Within r²SCAN, orthorhombic Al<sub>8</sub>CuAg<sub>3</sub> in C222, orthorhombic (+1.6% biaxial strain in the (001) plane) is found to have an average volume per atom of 17 Å³/atom.